crystal  symmetry  case  functional  remark  result
Pt3Ag2Cu2  I4mm  -  LDA  -  density of electronic states g(E) within roughly 0.2 eV on either side of the Fermi level 0.684 states/eV per atom
BaCo6As2  P4/mmm  +2.4% biaxial strain in the (001) plane  PBEsol  -  density of electronic states g(E) within roughly 0.2 eV on either side of the Fermi level 1.069 states/eV per atom; spin polarization ratio near the Fermi energy -33.68 %; maximum local spin moment 1.779 μ_B; average in-plane normal stress (+ tensile, − compressive) 1.336 GPa
molybdenum cobalt nickel silicide MoCoNi<sub>2</sub>Si<sub>5</sub>  Imm2, no. 44  (100) in-plane biaxial strain of -2%  PBEsol  -  density of electronic states g(E) within roughly 0.2 eV on either side of the Fermi level 0.545 states/eV per atom; elastic strain energy 11.73 meV/atom; average in-plane normal stress (+ tensile, − compressive) -7.208 GPa
kotulskite (PdTe)  -  -  AM05  -  density of electronic states g(E) within roughly 0.2 eV on either side of the Fermi level 0.525 states/eV per atom; mean magnitude of the group velocity on the Fermi surface 5.732 10⁵ m/s
cubic BaPbO<sub>3</sub>  -  -  PBEsol+SOC  -  density of electronic states g(E) within roughly 0.2 eV on either side of the Fermi level 0.351 states/eV per atom
intermetallic Co<sub>7</sub>Ir  I4/mmm, no. 139  -  PBEsol  -  density of electronic states g(E) within roughly 0.2 eV on either side of the Fermi level 1.232 states/eV per atom; spin polarization ratio near the Fermi energy -71.01 %; maximum local spin moment 1.789 μ_B
InGeBi  Cm  on the lattice of InGeSb  HSE06  -  density of electronic states g(E) within roughly 0.2 eV on either side of the Fermi level 0.338 states/eV per atom
scandium iridium silicide ScIrSi<sub>3</sub>  I4mm, no. 107  in the unit cell of YIrSi<sub>3</sub>  PBEsol+SOC  -  density of electronic states g(E) within roughly 0.2 eV on either side of the Fermi level 0.321 states/eV per atom
platinum titanium silicide Pt<sub>2</sub>Ti<sub>3</sub>Si<sub>4</sub>  P3m1, no. 156  -  PBEsol  -  density of electronic states g(E) within roughly 0.2 eV on either side of the Fermi level 0.851 states/eV per atom
RuRh2Al3  P4/mmm  -  LAK  -  density of electronic states g(E) within roughly 0.2 eV on either side of the Fermi level 0.255 states/eV per atom
intermetallic Pd<sub>4</sub>Zn<sub>3</sub>Al  I4/mmm, no. 139  -  HSE06  -  density of electronic states g(E) within roughly 0.2 eV on either side of the Fermi level 0.281 states/eV per atom
intermetallic Zr<sub>2</sub>NiAu<sub>3</sub>  P4mm, no. 99  -  r²SCAN  -  density of electronic states g(E) within roughly 0.2 eV on either side of the Fermi level 0.383 states/eV per atom
intermetallic Mo<sub>3</sub>Cr<sub>2</sub>  P4/mmm, no. 123  -  HSE06  -  density of electronic states g(E) within roughly 0.2 eV on either side of the Fermi level 0.251 states/eV per atom
intermetallic Ru<sub>2</sub>Pt<sub>7</sub>  P-31m, no. 162  -  PBEsol  -  density of electronic states g(E) within roughly 0.2 eV on either side of the Fermi level 1.460 states/eV per atom; arithmetic mean of the Voigt and Reuss shear moduli 107.4 GPa; Young's modulus E in the Hill approximation 287.9 GPa; elastic stiffness coefficient c<sub>11</sub> 447.3 GPa; elastic stiffness coefficient c<sub>12</sub> 243.1 GPa; elastic stiffness coefficient c<sub>13</sub> 209.8 GPa
vanadium aluminum nitride V<sub>3</sub>AlN  Cmcm, no. 63  -  HSE06  -  density of electronic states g(E) within roughly 0.2 eV on either side of the Fermi level 0.480 states/eV per atom
Co2WGe3  P-4m2  -  r²SCAN  -  density of electronic states g(E) within roughly 0.2 eV on either side of the Fermi level 0.172 states/eV per atom; arithmetic mean of the Voigt and Reuss shear moduli 67.74 GPa; Young's modulus E in the Hill approximation 180.5 GPa; elastic stiffness coefficient c<sub>11</sub> 307.9 GPa; elastic stiffness coefficient c<sub>12</sub> 113.0 GPa; elastic stiffness coefficient c<sub>13</sub> 118.2 GPa
BaSrNiSbO6  F-43m  -  BLYP  doubtful: the average over energy may be far from the value at the Fermi level itself, and can even change the other way  density of electronic states g(E) within roughly 0.2 eV on either side of the Fermi level 0.179 states/eV per atom
LiSmPd2P2  P-3m1  -  BEEF-vdW  -  density of electronic states g(E) within roughly 0.2 eV on either side of the Fermi level 1.453 states/eV per atom; spin polarization ratio near the Fermi energy 66.37 %; maximum local spin moment 5.367 μ_B
mercury indium arsenide HgInAs  C2/m, no. 12  +1.2% uniaxial deformation along [001]  MGGAC  -  density of electronic states g(E) within roughly 0.2 eV on either side of the Fermi level 0.319 states/eV per atom
intermetallic Fe<sub>7</sub>Ni<sub>2</sub>  P-3m1, no. 164  (0001) in-plane biaxial strain of +1.2%  r²SCAN  -  density of electronic states g(E) within roughly 0.2 eV on either side of the Fermi level 0.612 states/eV per atom; spin polarization ratio near the Fermi energy -54.26 %; maximum local spin moment 3.040 μ_B; orbital contribution to the magnetic moment of the most magnetic element 0.049 μ_B; elastic strain energy 3.936 meV/atom; average in-plane normal stress (+ tensile, − compressive) 4.509 GPa
intermetallic RhGa<sub>2</sub>  P4/mmm, no. 123  in the unit cell of CoGa<sub>2</sub>  SCAN  -  density of electronic states g(E) within roughly 0.2 eV on either side of the Fermi level 0.371 states/eV per atom; mean magnitude of the group velocity on the Fermi surface 8.109 10⁵ m/s
In2O2Te  I4/mmm  on the lattice of Bi2O2Te  PBEsol  -  density of electronic states g(E) within roughly 0.2 eV on either side of the Fermi level 0.433 states/eV per atom; elastic stiffness coefficient c<sub>11</sub> 77.78 GPa; elastic stiffness coefficient c<sub>12</sub> 68.25 GPa; elastic stiffness coefficient c<sub>13</sub> 8.04 GPa; elastic stiffness coefficient c<sub>33</sub> 29.70 GPa; elastic stiffness coefficient c<sub>44</sub> -49.10 GPa
ordered Hf<sub>0.5</sub>Ti<sub>2.5</sub>Sn<sub>2</sub>  P4/m, no. 83  (001) in-plane biaxial strain of +1.5%  r2SCAN-L  -  density of electronic states g(E) within roughly 0.2 eV on either side of the Fermi level 0.915 states/eV per atom
intermetallic CrPt<sub>6</sub>Bi  P4/mmm, no. 123  -  r²SCAN  -  density of electronic states g(E) within roughly 0.2 eV on either side of the Fermi level 0.997 states/eV per atom; spin polarization ratio near the Fermi energy 47.05 %; maximum local spin moment 3.427 μ_B
Cs2Cd2SbBi  P4mm  -  PBEsol  -  density of electronic states g(E) within roughly 0.2 eV on either side of the Fermi level 0.109 states/eV per atom
intermetallic LaPdPb  P-6m2, no. 187  in the unit cell of LaPdGa  PBEsol  -  density of electronic states g(E) within roughly 0.2 eV on either side of the Fermi level 0.609 states/eV per atom; mean magnitude of the group velocity on the Fermi surface 3.939 10⁵ m/s
intermetallic PdCu  P4/mmm, no. 123  in the unit cell of AuCu  LDA  -  density of electronic states g(E) within roughly 0.2 eV on either side of the Fermi level 0.699 states/eV per atom; mean magnitude of the group velocity on the Fermi surface 4.568 10⁵ m/s
manganese germanide Mn<sub>8</sub>Ge  I4/mmm, no. 139  (001) in-plane biaxial strain of +1.6%  MS-PBEl  -  density of electronic states g(E) within roughly 0.2 eV on either side of the Fermi level 1.009 states/eV per atom
Ba2 Bi1 Hf1 O6  R-3, #148  -  r²SCAN  -  density of electronic states g(E) within roughly 0.2 eV on either side of the Fermi level 0.237 states/eV per atom
hafnium chromium molybdenum nitride Hf<sub>2</sub>CrMoN<sub>2</sub>  Amm2, no. 38  -  AM05  -  density of electronic states g(E) within roughly 0.2 eV on either side of the Fermi level 0.764 states/eV per atom; maximum local spin moment 1.671 μ_B
scandium nickel gallium germanide Sc<sub>3</sub>NiGa<sub>3</sub>Ge<sub>2</sub>  P-62m, no. 189  -  r2SCAN+rVV10  -  density of electronic states g(E) within roughly 0.2 eV on either side of the Fermi level 0.489 states/eV per atom
Zr2Ta3NbN2  P4mm  -0.8% biaxial strain in the (001) plane  r2SCAN+SOC  -  density of electronic states g(E) within roughly 0.2 eV on either side of the Fermi level 0.611 states/eV per atom; elastic strain energy 1.876 meV/atom; average in-plane normal stress (+ tensile, − compressive) -2.558 GPa